When the monoclinic Ge5 Pt2(30$\bar{1}$) surface (C2/c, monoclinic) is calculated with LDA, the work function is 4.7 eV.
When the (103) surface of NdRh2P2 (P4/nmm) is calculated with r2SCAN, the work function is 3.9 eV.
We ran r2SCAN on the (331) surface of LiRh2Bi (Fm-3m) and found that its work function is 3.9 eV.
When the monoclinic S2 Te3 Y4(101) surface (C2/m, monoclinic) is calculated with r2SCAN, the work function is 3.1 eV.